DFT results

Task: estimate the r2SCAN+rVV10 result for AuSc(110) surface (Pm-3m).
Answer: vacuum work function 3.8 eV

Q: What does r²SCAN give for Ni2Fe7(01-13) surface (P-3m1)?
A: The vacuum work function is 4.8 eV.

Task: estimate the r²SCAN result for the (001) surface of Pt4Cu3Si (I4/mmm).
Answer: vacuum work function 4.5 eV

Q: What does r²SCAN give for the (312) surface of Zr3Ga3Al (C2/m)?
A: The vacuum work function is 4.0 eV.

Task: estimate the r2SCAN+rVV10 result for Bi3Sr7O2(101) surface (I4/mmm).
Answer: vacuum work function 2.8 eV

Q: What does r²SCAN give for Pd8Te(411) surface (I4/mmm)?
A: The vacuum work function is 4.9 eV.

Q: What does r²SCAN give for the (010) surface of VMo (Cmmm)?
A: The vacuum work function is 4.7 eV.

Task: estimate the r²SCAN result for WTa8Ti7C16(103) surface (P-1).
Answer: vacuum work function 3.6 eV

Q: What does r²SCAN give for the (10-12) surface of Ta5P6 (P63/mcm)?
A: The vacuum work function is 4.5 eV.

Q: What does r²SCAN give for RuNi5Sc6(132) surface (Cmmm) (spin polarisation off)?
A: The vacuum work function is 3.8 eV.

Q: What does GGA-PBEsol give for Au3Yb(001) surface (Pmmn)?
A: The vacuum work function is 4.6 eV.

Task: estimate the r²SCAN result for CuZrMg2(100) surface (I4/mmm).
Answer: vacuum work function 3.6 eV

Q: What does r²SCAN give for RhZr(101) surface (Cmcm)?
A: The vacuum work function is 3.8 eV.

Task: estimate the r²SCAN result for Hg3Zr5(321) surface (I4/mcm).
Answer: vacuum work function 3.9 eV

Task: estimate the r²SCAN result for Bi2AuNi(10-10) surface (P-3m1) (spin polarisation off).
Answer: vacuum work function 4.2 eV

Task: estimate the r²SCAN result for the (201) surface of LuOsB2 (Pnma).
Answer: vacuum work function 3.8 eV

Q: What does r²SCAN give for PdHf3N(010) surface (Cmcm)?
A: The vacuum work function is 4.5 eV.

Q: What does r2SCAN+rVV10 give for AgTe2(210) surface (Pa-3)?
A: The vacuum work function is 5.1 eV.

Q: What does r²SCAN give for InY2(210) surface (Pnma)?
A: The vacuum work function is 3.6 eV.

Q: What does r2SCAN+rVV10 give for CuSr(211) surface (Pm-3m)?
A: The vacuum work function is 2.4 eV.

Q: What does r²SCAN give for GaNi6Fe5(011) surface (Immm)?
A: The vacuum work function is 4.4 eV.

Task: estimate the r2SCAN+rVV10 result for CoSc3C4(001) surface (Immm).
Answer: vacuum work function 2.2 eV

Task: estimate the r²SCAN result for Zr5Ge4(10-10) surface (P6_3/mcm).
Answer: vacuum work function 4.4 eV

Task: estimate the r²SCAN result for B2 CdCa(110) surface.
Answer: vacuum work function 3.2 eV

Task: estimate the r²SCAN result for Ti3Zr4(21-31) surface (P6_3/m).
Answer: vacuum work function 3.6 eV

Q: What does r²SCAN give for Zr6ON2(213) surface (Pnnm)?
A: The vacuum work function is 3.1 eV.

Q: What does r²SCAN give for Ni4FeGd(131) surface (Cmmm)?
A: The vacuum work function is 4.0 eV.

Task: estimate the r²SCAN result for Pd4SrTe2(201) surface (P4_2/mnm).
Answer: vacuum work function 4.1 eV

Task: estimate the r²SCAN result for the (102) surface of ZrCuSiP (P4/nmm).
Answer: vacuum work function 4.2 eV

Task: estimate the r²SCAN result for Mn3Ti2Si(11-20) surface (P6_3/mmc).
Answer: vacuum work function 3.8 eV

Q: What does r²SCAN give for AgHf2(107) surface (I4/mmm)?
A: The vacuum work function is 3.9 eV.

Task: estimate the r²SCAN result for BiHg8(11-2) surface (P-1).
Answer: vacuum work function 4.2 eV